Calculated properties

Task: estimate the PET-OMat-S (machine-learned potential) result for trigonal LiHgB<sub>2</sub>C<sub>2</sub> (space group P-3m1).
Answer: c<sub>11</sub> 476.6 GPa, c<sub>12</sub> 153.8 GPa, c<sub>13</sub> -19.04 GPa, c<sub>33</sub> 132.6 GPa and c<sub>44</sub> -3.10 GPa

Q: What does SevenNet-l3i5 (machine-learned potential) give for tetragonal CsFeBr<sub>4</sub> (space group P4/mmm)?
A: The maximum phonon frequency at Γ (simulation cell) is 265.7 cm^-1.

Q: What does LDA give for orthorhombic Pb<sub>4</sub>SSe<sub>2</sub>Te (space group Pmmm)?
A: The volume per atom is 27.6 Å³/atom.

Q: What does PBE give for Ga5AlAs6 (space group P3m1) (+0.8% uniaxial strain along [1-100])?
A: The volume per atom is 24.0 Å³/atom.